Computed values

[r²SCAN] InGaZnO4 (amorphous, low density, 5.53 g/cm³), O atom (bonded to 1 In, 1 Ga and 2 Zn; 3.47 Å from the defect) at interstitial H (charge +1; as a hydroxyl; nearest metals Zn at 2.4 Å, Zn at 2.5 Å, Zn at 2.7 Å, In at 3.1 Å and Ga at 3.4 Å) (remark: not checked against measurements; a learned potential made the glass; includes a lasting rearrangement of the glass; without the cell's charged background, about 0.2 eV higher per unit of positive charge; with the core hole its sign may differ): ΔE_B(O 1s, initial state) with respect to the pristine-film O average = 0.36 eV, change in the atom's initial-state O 1s binding energy on introducing the defect = 0.09 eV